At the DFT (r2SCAN) level, Co6Hf3Si2 in Im-3m, No. 229 shows a density of states at the Fermi level of 0.70 per eV per atom.
According to DFT (r2SCAN), GaPtY2 in P4/mmm, No. 123 has a density of states at the Fermi level of 0.42 per eV per atom.
According to DFT (r2SCAN), Sc3HfPt2 in Pmc21 has a density of states at the Fermi level of 0.84 per eV per atom.
At the DFT (r2SCAN) level, Co5Sc6 in Immm, No. 71 shows a density of states at the Fermi level of 0.38 per eV per atom.
According to DFT (r2SCAN), AlInLa2 in Imm2, No. 44 has a density of states at the Fermi level of 0.42 per eV per atom.
At the DFT (r2SCAN) level, MoNi5 in P-62m, No. 189 shows a density of states at the Fermi level of 1.09 per eV per atom.
According to DFT (r2SCAN), MgO2Pt in Cmmm, No. 65 has a density of states at the Fermi level of 0.38 per eV per atom.
At the DFT (r2SCAN) level, Ge2KPt in Cmcm, No. 63 shows a density of states at the Fermi level of 0.34 per eV per atom.
At the DFT (r2SCAN) level, Cr4Ir5Zn in P4/mmm shows a density of states at the Fermi level of 0.96 per eV per atom.
According to DFT (r2SCAN), BiPtSe in P3m1, No. 156 has a density of states at the Fermi level of 0.49 per eV per atom.
At the DFT (r2SCAN) level, Mn4RuTi5 in P4/mmm, No. 123 shows a density of states at the Fermi level of 0.76 per eV per atom.
At the DFT (r2SCAN) level, La2Ni9Ga in Cmmm shows a density of states at the Fermi level of 0.71 per eV per atom.
According to DFT (r2SCAN), Au2Ca3Zn in P4/mmm, No. 123 has a density of states at the Fermi level of 0.70 per eV per atom.
At the DFT (r2SCAN) level, AuCa2Pt in P21/m, No. 11 shows a density of states at the Fermi level of 0.34 per eV per atom.
At the DFT (r2SCAN) level, NbRu3Y2 in Cmmm, No. 65 shows a density of states at the Fermi level of 0.29 per eV per atom.
At the DFT (r2SCAN) level, Ir4NiRh4 in I4/mmm, No. 139 shows a density of states at the Fermi level of 1.18 per eV per atom.
According to DFT (r2SCAN), AsSc4Se3 in I4/mmm, No. 139 has a density of states at the Fermi level of 0.45 per eV per atom.
At the r2SCAN+rVV10 level, PrAuSb2 in P4/nmm shows a density of states at the Fermi level of 0.29 per eV per atom.
At the DFT (r2SCAN) level, SrFeZr2N4 in Cmcm shows a density of states at the Fermi level of 0.27 per eV per atom.
At the DFT (r2SCAN) level, CuPd14Ta in P4/mmm, No. 123 shows a density of states at the Fermi level of 0.82 per eV per atom.
At the DFT (r2SCAN) level, Ca2CuPt in P21/m, No. 11 shows a density of states at the Fermi level of 0.33 per eV per atom.
At the DFT (r2SCAN) level, C2OsU2 in I4/mmm, No. 139 shows a density of states at the Fermi level of 0.41 per eV per atom.
At the DFT (r2SCAN) level, In2Sc in Cmmm, No. 65 shows a density of states at the Fermi level of 0.45 per eV per atom.
At the DFT (r2SCAN) level, La2N5NbTa in Cmc21, No. 36 shows a density of states at the Fermi level of 0.31 per eV per atom.
According to DFT (r2SCAN), Fe9HfMg2 in R-3m, No. 166 has a density of states at the Fermi level of 0.63 per eV per atom.
According to DFT (r2SCAN), AmBi2BrO4 in P4/mmm, No. 123 has a density of states at the Fermi level of 0.090 per eV per atom.
At the DFT (r2SCAN) level, Ru2Sc2Zr in Cmmm, No. 65 shows a density of states at the Fermi level of 0.46 per eV per atom.
At the r2SCAN+rVV10 level, Ni2Te in P-3m1 shows a density of states at the Fermi level of 0.60 per eV per atom.
According to DFT (r2SCAN), C3Mn4Ti2Zn3 in C2/c, No. 15 has a density of states at the Fermi level of 0.33 per eV per atom.
At the DFT (r2SCAN) level, PPt8Y2 in Amm2, No. 38 shows a density of states at the Fermi level of 0.38 per eV per atom.
According to DFT (r2SCAN), gamma-brass Cu5Zn8 has a density of states at the Fermi level of 0.15 per eV per atom.
At the DFT (r2SCAN) level, IrLaPdSn2 in P4/nmm, No. 129 shows a density of states at the Fermi level of 0.45 per eV per atom.